crystal, system, functional, remark, negative-ion energy change on relaxing from the neutral's geometry [eV]
gaseous MoH(CO), name: carbonylhydridomolybdenum, ωB97M-V//ωB97X-D3(BJ), a ground state's spin is unsure, -0.22
gaseous RhOI, name: iodooxorhodium, ωB97M-V//ωB97X-D3(BJ), -, -0.61
gaseous SnOF, name: fluorooxotin, ωB97M-V//ωB97X-D3(BJ), -, -0.37
gaseous Mo(iPrCp)H2, name: dihydrido(isopropylcyclopentadienyl)molybdenum, ωB97M-V//ωB97X-D3(BJ), a ground state's spin is unsure, -0.26
gaseous Ru(NMe2), name: (dimethylamido)ruthenium, ωB97M-V//ωB97X-D3(BJ), spin-contaminated, -0.03
gaseous Co(CO)(NO)(N2), name: carbonyl(dinitrogen)(nitrosyl)cobalt, ωB97M-V//ωB97X-D3(BJ), spin-contaminated, -0.35
gaseous CoF(CO)3, name: tricarbonylfluorocobalt, ωB97M-V//ωB97X-D3(BJ), a ground state's spin is unsure; spin-contaminated, -0.56
gaseous WClBr, name: bromochlorotungsten, ωB97M-V//ωB97X-D3(BJ), a ground state's spin is unsure; the ion may have a lower form, -0.22